p(2×1)-O/Mo(110) (0.5 ML, threefold hollow), surface Mo atom (bonded to O and 10 Mo, and to Cl of the adsorbate; 1.1 Å below the adsorbate-free surface's top heavy atom; one of 2 alike) beside reacted AlCl3 (split into AlCl2 (on O) and Cl (on Mo)), surface concentration Γ = 0.89 nm⁻² by RPBE ΔSCF on r²SCAN+rVV10 geometries (remark: its lab check passed, but had no case like this; other products may be lower) -> Mo 3d5/2 core-electron binding energy (CEBE) from EF on a scale anchored to one measured line 228.08 eV, Mo 3d5/2 core-level shift with respect to the substrate line 0.18 eV